r²SCAN run on RuMoTi2 (Fm-3m) finished: share of sunlight that a flat surface absorbs = 35 %, plasmonic quality −ε1/ε2 at 633 nm = 0.00, reflectance at 633 nm = 53 %, transmittance of daylight through a film 10 nm thick = 18 %, contrast of the reflectance between polarisations at 633 nm = 0 points, mean ε2 of the transitions between bands from 800 to 2500 nm = 34.6